{"formula": "F-43m GaAs host with carbon incorporated at 3.7% of the gallium lattice positions (8.1×10²⁰ cm⁻³)", "case": "periodically doped with neutral impurities, r2SCAN cell parameters from before doping, excluding SOC", "xc": "TASK on r²SCAN geometries", "remark": "not checked against measurements", "shift of the valence band edge on doping (aligned at the host's cores) [eV]": -0.019, "spectral weight kept by the valence band edge [%]": 97, "share of the valence band edge on C [%]": 0.4}
{"formula": "InAs (F-43m) with O on 6.25% of the As sites (1.1×10²¹ cm⁻³)", "case": "periodic array of neutral dopants, at the undoped r2SCAN+rVV10 lattice, no spin-orbit coupling", "xc": "HSE06 on r²SCAN geometries", "remark": "not checked against measurements; its carriers are neither clearly free nor bound", "shift of the valence band edge on doping (aligned at the host's cores) [eV]": -0.127, "spectral weight kept by the valence band edge [%]": 85, "share of the valence band edge on O [%]": 1.7}